Calculated properties

According to r²SCAN+rVV10, orthorhombic Ba₂CuTeS₅ in Cmc2₁ has a DOS effective mass m_d* of the conduction band of 2.0 mₑ, an effective conduction band density of states (300 K) of 7e+19 cm^-3, an energy of the next same-spin conduction band above the lowest conduction band of 0.13 eV, a hole eff. mass of 0.85 mₑ, a hole DOS mass m_dh of 2.2 mₑ and a VB effective density of states at room temperature of 8.1e+19 cm^-3.
At the DFT-r2SCAN level, monoclinic EuGa in C2/m shows a bulk modulus B_0 of 38 GPa.